Computed values

We ran DFT-HSE06 on a Fe_i center in m-HfO2 (charge -1, spin 1/2, about C1 symmetry, nucleus: O with 4 Hf at 2.18 to 2.26 Å and 1 Fe at 2.20 Å, 2.2 Å from the atom with the most spin) and found that its principal ¹⁷O hyperfine value (smallest in size) is -33.9 MHz, its principal ¹⁷O hyperfine value (middle in size) is -34.9 MHz, its principal ¹⁷O hyperfine value (largest in size) is -51.6 MHz and its core-polarization part of the isotropic ¹⁷O hyperfine coupling is 3.65 MHz.
We ran DFT-HSE06 on Ga on Si's site in α-quartz SiO2 (P3221) (charge +1, spin 1, about C1 symmetry, nucleus: O with 2 Si at 1.59 to 1.64 Å, 2.56 Å from the atom with the most spin) (remark: HSE06, which gave the structure, may spread the hole too far) and found that its principal ¹⁷O hyperfine value (smallest in size) is 3.32 MHz, its principal ¹⁷O hyperfine value (middle in size) is 3.49 MHz, its principal ¹⁷O hyperfine value (largest in size) is -9.31 MHz and its core-polarization part of the isotropic ¹⁷O hyperfine coupling is 3.43 MHz.
When Al on Ga's site next to interstitial F in InGaZnO4 (P2/m) (Ga and Zn ordered in rows, charge +2, spin 3/2, about C1 symmetry, nucleus: O with 1 Ga at 1.85 Å and 1 Al at 1.96 Å, with the most spin) is calculated with DFT-HSE06, the principal ¹⁷O hyperfine value (smallest in size) is 21.3 MHz, the principal ¹⁷O hyperfine value (middle in size) is 21.4 MHz, the principal ¹⁷O hyperfine value (largest in size) is -92.4 MHz and the core-polarization part of the isotropic ¹⁷O hyperfine coupling is 32.4 MHz.
When interstitial Fe in α-Al2O3 (R-3c) (charge 0, spin 1, about S6 symmetry, nucleus: O with 4 Al at 1.86 to 1.98 Å, 4.65 Å from the atom with the most spin, mean of 6 alike) is calculated with DFT-HSE06, the principal ¹⁷O hyperfine value (smallest in size) is -0.71 MHz, the principal ¹⁷O hyperfine value (middle in size) is -0.72 MHz, the principal ¹⁷O hyperfine value (largest in size) is -1.19 MHz and the core-polarization part of the isotropic ¹⁷O hyperfine coupling is 0.03 MHz.
We ran DFT-HSE06 on C on O's site in HfZrO4 (Pc) (polar orthorhombic phase, Hf and Zr in alternate (001) planes, charge -1, spin 1/2, on the O site with 2 Hf and 2 Zr at a mean 2.19 Å, about C1 symmetry, nucleus: O with 2 Zr at 2.13 to 2.25 Å and 2 Hf at 2.15 to 2.27 Å, 2.53 Å from the atom with the most spin) (remark: this charge is never the stable one) and found that its principal ¹⁷O hyperfine value (smallest in size) is -22.9 MHz, its principal ¹⁷O hyperfine value (middle in size) is -23.2 MHz, its principal ¹⁷O hyperfine value (largest in size) is -53.8 MHz and its core-polarization part of the isotropic ¹⁷O hyperfine coupling is 8.11 MHz.
We ran DFT-HSE06 on interstitial N in wurtzite ZnO (P63mc) (charge +2, spin 1/2, about Cs symmetry, nucleus: O with 4 Zn at 1.93 to 1.98 Å, 4.17 Å from the atom with the most spin, mean of 2 alike) (remark: this charge is never the stable one) and found that its principal ¹⁷O hyperfine value (smallest in size) is -1.66 MHz, its principal ¹⁷O hyperfine value (middle in size) is -1.72 MHz, its principal ¹⁷O hyperfine value (largest in size) is -3.92 MHz and its core-polarization part of the isotropic ¹⁷O hyperfine coupling is 0.47 MHz.
When the v_O–v_O center in zircon-type HfSiO4 (charge -3, spin 1/2, about C1 symmetry, nucleus: O with 1 Si at 1.71 Å and 2 Hf at 2.08 to 2.17 Å, 3.76 Å from the atom with the most spin) is calculated with DFT-HSE06, the principal ¹⁷O hyperfine value (smallest in size) is -19.8 MHz, the principal ¹⁷O hyperfine value (middle in size) is -20.1 MHz, the principal ¹⁷O hyperfine value (largest in size) is -27.8 MHz and the core-polarization part of the isotropic ¹⁷O hyperfine coupling is 1.56 MHz.
When Fe on Ti's site in anatase TiO2 (I41/amd) (charge +2, spin 2, about Cs symmetry, nucleus: O with 1 Fe at 1.83 Å and 2 Ti at 2.04 to 2.06 Å, 1.83 Å from the atom with the most spin, mean of 2 alike) is calculated with DFT-HSE06 (remark: a lower, rearranged state exists), the principal ¹⁷O hyperfine value (smallest in size) is 3.83 MHz, the principal ¹⁷O hyperfine value (middle in size) is -6.56 MHz, the principal ¹⁷O hyperfine value (largest in size) is -20.8 MHz and the core-polarization part of the isotropic ¹⁷O hyperfine coupling is 4.65 MHz.
We ran DFT-HSE06 on the O_i–Al_Ga center in β-Ga2O3 (charge +1, spin 1/2, on the Ga site with 6 O at a mean 2.00 Å, about C1 symmetry, nucleus: O with 1 O at 1.31 Å and 1 Al at 1.91 Å, part of the defect and with the most spin) and found that its principal ¹⁷O hyperfine value (smallest in size) is 43.1 MHz, its principal ¹⁷O hyperfine value (middle in size) is 45.8 MHz, its principal ¹⁷O hyperfine value (largest in size) is -234 MHz and its core-polarization part of the isotropic ¹⁷O hyperfine coupling is 76.4 MHz.
We ran DFT-HSE06 on the v_N–C_N center in sinoite (Si2N2O) (charge -1, spin 1/2, about C1 symmetry, nucleus: O with 2 Si at 1.62 to 1.64 Å, 1.64 Å from the atom with the most spin) and found that its principal ¹⁷O hyperfine value (smallest in size) is -25.0 MHz, its principal ¹⁷O hyperfine value (middle in size) is -25.8 MHz, its principal ¹⁷O hyperfine value (largest in size) is -45.3 MHz and its core-polarization part of the isotropic ¹⁷O hyperfine coupling is 4.68 MHz.
We ran DFT-HSE06 on the H_i–F_i center in m-ZrO2 (charge -1, spin 1/2, about C1 symmetry, nucleus: O with 4 Zr at 2.15 to 2.28 Å, 2.17 Å from the atom with the most spin) (remark: this charge is never the stable one) and found that its principal ¹⁷O hyperfine value (smallest in size) is 5.92 MHz, its principal ¹⁷O hyperfine value (middle in size) is 8.14 MHz, its principal ¹⁷O hyperfine value (largest in size) is -11.6 MHz and its core-polarization part of the isotropic ¹⁷O hyperfine coupling is 3.02 MHz.
When a vacancy of O next to a vacancy of O in cubic Y2O3 (Ia-3) (charge -1, spin 1/2, about C2 symmetry, nucleus: O with 4 Y at 2.22 to 2.30 Å, 4.54 Å from the atom with the most spin, mean of 2 alike) is calculated with DFT-HSE06, the principal ¹⁷O hyperfine value (smallest in size) is -4.65 MHz, the principal ¹⁷O hyperfine value (middle in size) is -4.85 MHz, the principal ¹⁷O hyperfine value (largest in size) is -9.21 MHz and the core-polarization part of the isotropic ¹⁷O hyperfine coupling is 0.83 MHz.